formula & space group & functional & result \\
\hline
Sr2Pd2Sb & C2/c & r2SCAN+rVV10 & mean Bader atomic volume of strontium 19.3 Å³; mean Bader atomic volume of palladium 26.0 Å³; mean Bader atomic volume of antimony 32.9 Å³ \\
hexagonal U$_{3}$NbSb$_{5}$ & P6$_{3}$/mcm, No. 193 & r2SCAN+rVV10 & mean Bader atomic volume of uranium 22.4 Å³; mean Bader atomic volume of niobium 16.9 Å³; mean Bader atomic volume of antimony 28.5 Å³ \\
orthorhombic Tb$_{2}$SiO$_{4}$Se & Pbcm, No. 57 & DFT-r2SCAN & mean Bader atomic volume of terbium 14.2 Å³; mean Bader atomic volume of silicon 2.7 Å³; mean Bader atomic volume of oxygen 13.0 Å³; mean Bader atomic volume of selenium 30.0 Å³ \\
tetragonal Co$_{2}$FeSi & P4/mmm, No. 123 & DFT-r2SCAN & mean Bader atomic volume of cobalt 11.2 Å³; mean Bader atomic volume of iron 9.9 Å³; mean Bader atomic volume of silicon 11.7 Å³ \\
cubic Li$_{6}$O(AsO$_{4}$)Br & F-43m, No. 216 & DFT-r2SCAN & mean Bader atomic volume of lithium 3.2 Å³; mean Bader atomic volume of arsenic 7.5 Å³; mean Bader atomic volume of oxygen 17.3 Å³; mean Bader atomic volume of bromine 36.5 Å³ \\
Sc5Fe2Cu & I4/mcm & DFT-r2SCAN & mean Bader atomic volume of scandium 13.8 Å³; mean Bader atomic volume of iron 26.4 Å³; mean Bader atomic volume of copper 33.7 Å³ \\
NaClO3 & P213 & DFT-r2SCAN & mean Bader atomic volume of sodium 8.8 Å³; mean Bader atomic volume of chlorine 10.9 Å³; mean Bader atomic volume of oxygen 16.7 Å³ \\
monoclinic Pd$_{3}$Au$_{2}$Zn$_{4}$ & C2/m, No. 12 & DFT-r2SCAN & mean Bader atomic volume of palladium 16.5 Å³; mean Bader atomic volume of gold 19.1 Å³; mean Bader atomic volume of zinc 11.3 Å³ \\
monoclinic Li$_{2}$Ni$_{2}$PtO$_{6}$ & C2/m, No. 12 & r2SCAN+U & mean Bader atomic volume of lithium 3.1 Å³; mean Bader atomic volume of nickel 7.7 Å³; mean Bader atomic volume of platinum 12.4 Å³; mean Bader atomic volume of oxygen 12.4 Å³ \\
orthorhombic RbSrCrF$_{6}$ & Imma, No. 74 & r2SCAN+U & mean Bader atomic volume of rubidium 27.4 Å³; mean Bader atomic volume of strontium 16.7 Å³; mean Bader atomic volume of chromium 7.5 Å³; mean Bader atomic volume of fluorine 15.9 Å³ \\
tetragonal NbVPt2 & P4/mmm & DFT-r2SCAN & mean Bader atomic volume of niobium 12.9 Å³; mean Bader atomic volume of vanadium 10.1 Å³; mean Bader atomic volume of platinum 18.7 Å³ \\
monoclinic P2NHF4 & P2_1/c & r2SCAN+rVV10 & mean Bader atomic volume of phosphorus 14.6 Å³; mean Bader atomic volume of nitrogen 15.4 Å³; mean Bader atomic volume of hydrogen 3.1 Å³; mean Bader atomic volume of fluorine 15.5 Å³ \\
monoclinic Ra$_{2}$CaPuO$_{6}$ & C2/m, No. 12 & r2SCAN+U & mean Bader atomic volume of radium 26.9 Å³; mean Bader atomic volume of calcium 11.2 Å³; mean Bader atomic volume of plutonium 13.4 Å³; mean Bader atomic volume of oxygen 14.7 Å³ \\
triclinic PdC$_{10}$N$_{2}$H$_{10}$Cl$_{6}$ & P-1, No. 2 & r2SCAN+rVV10 & mean Bader atomic volume of nitrogen 13.6 Å³; mean Bader atomic volume of hydrogen 5.1 Å³; mean Bader atomic volume of palladium 18.1 Å³; mean Bader atomic volume of carbon 9.7 Å³; mean Bader atomic volume of chlorine 31.1 Å³ \\
NaSrPuCl6 & P-31c & r2SCAN+U & mean Bader atomic volume of sodium 9.2 Å³; mean Bader atomic volume of strontium 19.5 Å³; mean Bader atomic volume of plutonium 20.5 Å³; mean Bader atomic volume of chlorine 36.1 Å³ \\
orthorhombic Gd$_{3}$Ni & Pnma, No. 62 & DFT-r2SCAN & mean Bader atomic volume of gadolinium 27.1 Å³; mean Bader atomic volume of nickel 27.9 Å³ \\
rhombohedral Sr$_{2}$Ni$_{5}$Zn$_{12}$ & R-3m, No. 166 & DFT-r2SCAN & mean Bader atomic volume of strontium 18.0 Å³; mean Bader atomic volume of nickel 13.5 Å³; mean Bader atomic volume of zinc 15.5 Å³ \\
orthorhombic Cs$_{2}$LiAsO$_{4}$ & Cmc2$_{1}$, No. 36 & DFT-r2SCAN & mean Bader atomic volume of cesium 34.0 Å³; mean Bader atomic volume of lithium 3.1 Å³; mean Bader atomic volume of arsenic 7.9 Å³; mean Bader atomic volume of oxygen 17.8 Å³ \\
monoclinic CuZn$_{4}$ & Cm, No. 8 & DFT-r2SCAN & mean Bader atomic volume of copper 14.1 Å³; mean Bader atomic volume of zinc 14.4 Å³ \\
Cs3PSe4 & Pnma & r2SCAN+rVV10 & mean Bader atomic volume of cesium 39.0 Å³; mean Bader atomic volume of phosphorus 14.7 Å³; mean Bader atomic volume of selenium 40.1 Å³ \\
hexagonal InMoS$_{2}$ & P6$_{3}$/mmc, No. 194 & r2SCAN+rVV10 & mean Bader atomic volume of indium 26.3 Å³; mean Bader atomic volume of molybdenum 12.6 Å³; mean Bader atomic volume of sulfur 20.4 Å³ \\
monoclinic Bi$_{6}$ZnP$_{2}$O$_{14}$F$_{2}$ & C2/c, No. 15 & DFT-r2SCAN & mean Bader atomic volume of bismuth 19.7 Å³; mean Bader atomic volume of zinc 9.8 Å³; mean Bader atomic volume of phosphorus 2.9 Å³; mean Bader atomic volume of oxygen 14.6 Å³; mean Bader atomic volume of fluorine 16.3 Å³ \\
tetragonal SrPdGeN & P4/nmm, No. 129 & DFT-r2SCAN & mean Bader atomic volume of strontium 18.0 Å³; mean Bader atomic volume of palladium 19.4 Å³; mean Bader atomic volume of germanium 15.5 Å³; mean Bader atomic volume of nitrogen 18.8 Å³ \\
tetragonal V$_{2}$CrIr$_{2}$CuAl$_{2}$ & P-4m2, No. 115 & DFT-r2SCAN & mean Bader atomic volume of vanadium 9.6 Å³; mean Bader atomic volume of chromium 12.1 Å³; mean Bader atomic volume of iridium 25.4 Å³; mean Bader atomic volume of copper 13.3 Å³; mean Bader atomic volume of aluminum 5.4 Å³ \\